DFT results

At the r2SCAN+U level, CsVF$_3$ [P6$_3$/mmc] shows a calculated band gap of 3.09 eV.
At the r2SCAN meta-GGA level, YZrIrO$_6$ [P2$_1$/c] shows a density of 7.02 g/cm³, an energy above competing phases of 62 meV/atom and a cohesive energy of 6.38 eV/atom.
According to r2SCAN meta-GGA, TaNb$_4$Fe$_4$P$_4$(120) surface [I4/m] has a work function of 3.92 eV.
At the r2SCAN meta-GGA level, Sc$_2$WO$_5$ [P2$_1$/c] shows a density of 6.46 g/cm³, an energy above competing phases of 63 meV/atom, a cohesive energy of 6.93 eV/atom and a states at Fermi level of 0.06 per eV per atom.